Calculated properties

Ba (space group Im-3m), +1.2% uniaxial strain along [111] by DFT-PBEsol → electrical resistivity at 300 K 30.5 μΩ·cm; vs experimental value: unstrained Ba (Im-3m): resistivity 34 μΩ cm (298 K)
γ-molybdenum monocarbide by DFT (r2SCAN) → electrical resistivity at 300 K 8.5 μΩ·cm; vs experimental value: MoC (hexagonal): resistivity 50 μΩ cm
In<sub>2</sub>Zn (space group Fm-3m) by DFT-PBEsol (remark: doubtful) → electrical resistivity at 300 K 8.0 μΩ·cm
rock-salt ZrC (space group Fm-3m) by DFT (r2SCAN) → electrical resistivity at 300 K 18.1 μΩ·cm; vs experimental value: resistivity 70 μΩ cm (298 K)
MoNbN<sub>2</sub> (space group Pmm2) by DFT (r2SCAN) → electrical resistivity at 300 K 21.1 μΩ·cm
WC-type niobium nitride (space group P-6m2), P = 4.5 GPa by DFT-PBEsol (remark: doubtful) → electrical resistivity at 300 K 28.8 μΩ·cm; vs experimental value: NbN (cubic, Fm-3m) at ambient pressure: resistivity 58 μΩ cm
antiperovskite Sc3InN (space group Pm-3m) by DFT (r2SCAN) → electrical resistivity at 300 K 21.5 μΩ·cm
Ti2NbCN2 (space group I4/mmm) by DFT-PBEsol → electrical resistivity at 300 K 17.5 μΩ·cm